DFT results

According to HSE06, tetragonal Yb2NbAsO8 [I-4m2] has an incompressibility of 149 GPa.
According to MACE-MPA-0 (machine-learned potential), Sc3Au2Al2Zn2 [Cm] has an incompressibility of 83 GPa.
According to PET-OMat-S (machine-learned potential), monoclinic ordered Ba0.75Sr0.25Ir [Pm] has an incompressibility of 53 GPa.
According to PBEsol, AuCuNi3Sn2 [Cm] has an incompressibility of 129 GPa.
According to PET-OMAD-S+D3(BJ) (machine-learned potential), InSiS3 [P-31m] has an incompressibility of 42 GPa.
At the PBEsol level, tetragonal Ti5Pd3 [P4/mmm] shows an incompressibility of 159 GPa.
At the PBEsol level, tetragonal MnCo2Ge [P4/mmm] shows an incompressibility of 221 GPa.
According to MACE-MPA-0 (machine-learned potential), Co3NiCu2 [Pm] has an incompressibility of 173 GPa.
According to PET-OMAD-S (machine-learned potential), orthorhombic BaLaNiO4 [Cmcm] has an incompressibility of 127 GPa.
At the r2SCAN level, orthorhombic ZnSiSbAs [I212121] shows an incompressibility of 65 GPa.
At the MACE-MPA-0+D3(BJ) (machine-learned potential) level, monoclinic Sr2LaTaO6 [C2/m] shows an incompressibility of 126 GPa.
At the PBEsol level, monoclinic Ag2Al2Se3Te [C2] shows an incompressibility of 58 GPa.
According to PET-MAD-S 1.6 (machine-learned potential), rhombohedral Ta3Nb4C7 [R-3m] has an incompressibility of 232 GPa.
According to PBEsol, monoclinic Ti3CuGa3 [C2/m] has an incompressibility of 131 GPa.
At the PET-OMat-S (machine-learned potential) level, orthorhombic FeMn3Co2Pt4 [Amm2] (remark: not the ground state) shows an incompressibility of 155 GPa.
According to HSE06, orthorhombic Zr2Ag2In3Sn [Fmmm] has an incompressibility of 95 GPa.
According to PET-OMat-S (machine-learned potential), orthorhombic LaGaSe2 [Pmc21] has an incompressibility of 56 GPa.
According to PET-MAD-S 1.6+D3(BJ) (machine-learned potential), monoclinic InAl4P2Sb3 [Cm] has an incompressibility of 60 GPa.
At the PBEsol level, orthorhombic SrAg4Ge2 [Cmmm] shows an incompressibility of 79 GPa.
At the MACE-MPA-0 (machine-learned potential) level, Cs2ThH2S4 [P-1] shows an incompressibility of 17 GPa.
According to PET-MAD-S 1.6 (machine-learned potential), tetragonal Pb3GeTe12 [I4/mmm] has an incompressibility of 42 GPa.
At the PBEsol level, monoclinic CaHgO2 [C2/m] shows an incompressibility of 75 GPa.
According to PET-OMat-S (machine-learned potential), monoclinic TiNbAl6 [C2/m] has an incompressibility of 115 GPa.
According to PET-OMat-S (machine-learned potential), rhombohedral CoNi2Sn4 [R-3m] has an incompressibility of 97 GPa.
According to EAM (force field), tetragonal TaPt [P4/nmm] (remark: doubtful: it relaxed to a cell whose proportions differ from the given one's by over 8%) has an incompressibility of 191 GPa.
According to r2SCAN, GaAl3As2PBi [Cm] has an incompressibility of 68 GPa.
According to SevenNet-0 (machine-learned potential), tetragonal Y2IrIn [P4/mmm] (remark: doubtful: it relaxed to a cell whose proportions differ from the given one's by over 8%) has an incompressibility of 55 GPa.
At the PBEsol level, monoclinic Au4GeBi2 [P21/m] shows an incompressibility of 84 GPa.
According to PET-OMAD-S (machine-learned potential), tetragonal ordered W0.5Mo0.5Al [P4mm] has an incompressibility of 177 GPa.
According to r2SCAN, monoclinic MgLaAu2Zn2 [C2/m] has an incompressibility of 85 GPa.
According to SevenNet-l3i5 (machine-learned potential), tetragonal MnCu3Al4 [P4/mmm] has an incompressibility of 129 GPa.
At the rVV10 level, trigonal Sn2As2Te5 [P-3m1] shows an incompressibility of 40 GPa.